DFT results

compound & space group & system & functional & calculated fundamental gap including spin–orbit effects [eV] & calculated band gap bowing parameter [eV] \\
\hline
Ag0.625Cu0.375AlTe2 & I-42d, #122 & random substitutional alloy & HSE06 & 1.98 & 0.18 \\
Ca1.25Sr0.75SiO4 & P2_1/c, #14 & random substitutional alloy & HSE06 & 6.38 & 0.70 \\